First-principles data

We ran r2SCAN+U on BaTi2Nb2O6 in P4/mmm and found that its oxygen 2p occupation number per atom is 4.9 and its centre of gravity of the occupied O 2p states with respect to the Fermi energy is -5.25 eV. We ran r2SCAN meta-GGA on Hf2IrIn in P4/mmm and found that its hafnium 5d occupation number per atom is 3.1, its centre of gravity of the occupied Hf 5d states with respect to the Fermi energy is -2.52 eV, its iridium 5d occupation number per atom is 7.8, its centre of gravity of the occupied Ir 5d states with respect to the Fermi energy is -3.58 eV, its indium 5s occupation number per atom is 1.0 and its centre of gravity of the occupied In 5s states with respect to the Fermi energy is -6.22 eV. We ran r2SCAN meta-GGA on KLa(NH2)4 in C2/c and found that its nitrogen 2p occupation number per atom is 4.3, its occupied N 2p band center relative to the valence band maximum is -2.64 eV, its hydrogen 1s occupation number per atom is 0.4 and its occupied H 1s band center relative to the valence band maximum is -5.63 eV. We ran r2SCAN meta-GGA on K2Sn(AsO4)2 in P-3 and found that its arsenic 4s occupation number per atom is 0.5, its occupied As 4s band center relative to the valence band maximum is -8.02 eV, its arsenic 4p occupation number per atom is 1.2, its occupied As 4p band center relative to the valence band maximum is -4.12 eV, its oxygen 2p occupation number per atom is 5.0 and its occupied O 2p band center relative to the valence band maximum is -1.84 eV. When La2Ni2Al3 in C2/m is calculated with r2SCAN meta-GGA, the lanthanum 5d occupation number per atom is 2.3, the centre of gravity of the occupied La 5d states with respect to the Fermi energy is -1.91 eV, the lanthanum 4f occupation number per atom is 0.2, the centre of gravity of the occupied La 4f states with respect to the Fermi energy is -1.42 eV, the nickel 3d occupation number per atom is 8.9 and the centre of gravity of the occupied Ni 3d states with respect to the Fermi energy is -1.98 eV. We ran r2SCAN meta-GGA on ordered Mg1.5Cd1.5Rh in P-62m and found that its rhodium 4d occupation number per atom is 9.0, its centre of gravity of the occupied Rh 4d states with respect to the Fermi energy is -1.95 eV, its cadmium 4d occupation number per atom is 10 and its centre of gravity of the occupied Cd 4d states with respect to the Fermi energy is -9.22 eV. When 4Hb-TaSe2 in P63/mmc is calculated with r2SCAN+rVV10, the tantalum 5d occupation number per atom is 3.9, the selenium 4p occupation number per atom is 4.3 and the centre of gravity of the occupied Se 4p states with respect to the Fermi energy is -3.53 eV. When PdSi (palladium monosilicide) in P4/nmm is calculated with r2SCAN meta-GGA, the palladium 4d occupation number per atom is 9.2, the centre of gravity of the occupied Pd 4d states with respect to the Fermi energy is -4.73 eV, the silicon 3p occupation number per atom is 2.7 and the centre of gravity of the occupied Si 3p states with respect to the Fermi energy is -4.88 eV. When Sr2Au9Al3 in C2/c is calculated with r2SCAN meta-GGA, the gold 5d occupation number per atom is 9.7, the centre of gravity of the occupied Au 5d states with respect to the Fermi energy is -4.88 eV, the aluminum 3p occupation number per atom is 2.6 and the centre of gravity of the occupied Al 3p states with respect to the Fermi energy is -3.85 eV. We ran r2SCAN+rVV10 on Y4IrTeSe2 in P2/m and found that its yttrium 4d occupation number per atom is 2.0, its centre of gravity of the occupied Y 4d states with respect to the Fermi energy is -3.16 eV, its iridium 5d occupation number per atom is 8.1, its centre of gravity of the occupied Ir 5d states with respect to the Fermi energy is -2.63 eV, its tellurium 5s occupation number per atom is 1.6 and its centre of gravity of the occupied Te 5s states with respect to the Fermi energy is -12.62 eV. When La3Th2UN6 in C2/m is calculated with r2SCAN meta-GGA, the lanthanum 5d occupation number per atom is 1.7, the centre of gravity of the occupied La 5d states with respect to the Fermi energy is -2.21 eV, the lanthanum 4f occupation number per atom is 0.2, the centre of gravity of the occupied La 4f states with respect to the Fermi energy is -2.39 eV, the thorium 6d occupation number per atom is 1.8 and the centre of gravity of the occupied Th 6d states with respect to the Fermi energy is -3.16 eV. We ran r2SCAN meta-GGA on La2PdAg in Amm2 and found that its silver 4d occupation number per atom is 9.7 and its centre of gravity of the occupied Ag 4d states with respect to the Fermi energy is -5.48 eV. When C12H19NOZn in P-1 is calculated with r2SCAN+rVV10, the nitrogen 2p occupation number per atom is 3.7, the occupied N 2p band center relative to the valence band maximum is -5.27 eV, the hydrogen 1s occupation number per atom is 0.7, the occupied H 1s band center relative to the valence band maximum is -5.59 eV, the zinc 3d occupation number per atom is 9.9 and the occupied Zn 3d band center relative to the valence band maximum is -4.85 eV. We ran r2SCAN meta-GGA on In4GeS4 in Pa-3 and found that its indium 5s occupation number per atom is 1.0, its occupied In 5s band center relative to the valence band maximum is -5.13 eV, its indium 5p occupation number per atom is 1.5, its germanium 4s occupation number per atom is 1.3, its occupied Ge 4s band center relative to the valence band maximum is -7.70 eV and its germanium 4p occupation number per atom is 3.0. We ran r2SCAN meta-GGA on AgAu5Sn6 in C2/m and found that its tin 5p occupation number per atom is 2.6 and its centre of gravity of the occupied Sn 5p states with respect to the Fermi energy is -3.44 eV. We ran r2SCAN+U on Ba2BiCu4O8 in Cmmm and found that its copper 3d occupation number per atom is 9.2, its centre of gravity of the occupied Cu 3d states with respect to the Fermi energy is -3.94 eV, its oxygen 2p occupation number per atom is 5.2 and its centre of gravity of the occupied O 2p states with respect to the Fermi energy is -2.80 eV.